Simulation summary

r2SCAN+rVV10 predicts that BMe3 adsorbed on Ir(111), with a quarter layer of O in fcc hollows (2×2) (molecularly adsorbed at 0.98 per nm²) has a shortest bond from adsorbate B to surface O of 1.67 Å, a largest change in B-C bond length on adsorption of 0.042 Å and a largest change in C-H bond length on adsorption of 0.012 Å.

r2SCAN+rVV10 predicts that BMe3 adsorbed on amorphous Al2O3 with 7.2 OH per nm² (molecularly adsorbed at 0.90 per nm²) (remark: one small patch, and a learned potential made the glass; the surface is metastable, as it has a lower form) has a shortest bond from adsorbate B to surface O of 1.64 Å, a largest change in B-C bond length on adsorption of 0.063 Å and a largest change in C-H bond length on adsorption of 0.010 Å.